Compound, Case, Method, Remark, Adsorption energy (negative if bound) [eV]
PH3 adsorbed on α-cristobalite SiO2(101) with 4.9 single silanols per nm², "coverage 0.61 per nm², intact", rev-vdW-DF2//r2SCAN+rVV10, the same calculation in r2SCAN+rVV10 missed its lab check, -0.31